Simulation summary

Task: estimate the r²SCAN+rVV10 result for In2S5 (space group C2/m).
Answer: shear modulus 18 GPa and Young's modulus 47 GPa

Task: estimate the r2SCAN meta-GGA result for Zn$_2$SrN$_2$ (space group P$\bar{3}$m1, trigonal).
Answer: formation energy -0.43 eV per atom

Task: estimate the r2SCAN meta-GGA result for garnet-type Ga$_3$Lu$_2$La$_3$O$_{12}$.
Answer: theoretical band gap 3.54 eV

Q: What does r²SCANh give for SnCa$_6$O$_8$ (space group Fm$\bar{3}$m, cubic)?
A: The theoretical band gap is 4.76 eV.

Q: What does r2SCAN meta-GGA give for AlW$_2$(01$\bar{1}$1) surface (space group P$\bar{3}$m1, trigonal) (remark: on (01−11))?
A: The barrier to splitting gaseous N2 in r2SCAN is 0.00 eV.

Q: What does HSE06 hybrid DFT give for NiHfF6 (space group Fm-3m)?
A: The formation energy is -3.42 eV per atom.

Q: What does HSE06 hybrid DFT give for RuSi$_4$P$_4$ (space group P1, triclinic)?
A: The volume is 16.6 Å³ per atom.

Task: estimate the r²SCAN+rVV10 result for ReO$_2$F$_3$(112) surface (space group Cmce, orthorhombic).
Answer: surface energy 0.12 J/m²